First-principles data

NiGa<sub>2</sub>GeO<sub>6</sub> [C2/c] | r2SCAN+U | elastic stiffness constant C<sub>46</sub>: 16.9 GPa